Calculated properties

CeNi2 (space group Fd-3m, No. 227) was studied in r2SCAN meta-GGA, where its rigidity modulus equals 44 GPa and its Young's modulus E equals 119 GPa.

Within r2SCAN meta-GGA, YOsGa (space group Pnma) is found to have a rigidity modulus of 37 GPa and a Young's modulus E of 101 GPa.

Rb2LiUH6 (space group Fm-3m) was studied in r2SCAN meta-GGA, where its rigidity modulus equals 11.8 GPa and its Young's modulus E equals 29 GPa.

CuTe (space group P21/c, No. 14) was studied in r2SCAN+rVV10, where its rigidity modulus equals 21 GPa and its Young's modulus E equals 56 GPa.

Within r2SCAN meta-GGA, Ni2NbIn (space group Fm-3m, No. 225) is found to have a rigidity modulus of 57.3 GPa and a Young's modulus E of 156 GPa.

GdGa (space group Cmcm, No. 63) was studied in r2SCAN meta-GGA, where its rigidity modulus equals 40.6 GPa and its Young's modulus E equals 101 GPa.

Within DFT (PBE), arsenopyrite-type FeSbS is found to have a rigidity modulus of 87 GPa and a Young's modulus E of 205 GPa.

Within r2SCAN+rVV10, Li2WO4(IV) is found to have a rigidity modulus of 56 GPa and a Young's modulus E of 138 GPa.

Within DFT (PBE), VIr8 (space group I4/mmm, No. 139) is found to have a rigidity modulus of 209 GPa and a Young's modulus E of 519 GPa.

Within r2SCAN meta-GGA, RbH2PO4 (space group P21, No. 4) is found to have a rigidity modulus of 11 GPa and a Young's modulus E of 28 GPa.

Within r2SCAN+rVV10, Li2CN2 (space group Pnnm) is found to have a rigidity modulus of 29.3 GPa and a Young's modulus E of 74.6 GPa.

Within r2SCAN+rVV10, LaVO3(TeO3) (space group P21, No. 4) (spin-paired calculation) is found to have a rigidity modulus of 23.5 GPa and a Young's modulus E of 62.7 GPa.